Computed values

At the PW91 level, the indium gallium nitride InGaN2 (P3m1) (uniaxially strained by +1.5% along [1-100]) shows a mean electron mass of 0.06 electron masses.

According to r2SCAN, LiCu3Al4O8 (C2) has a mean electron mass of 0.61 electron masses.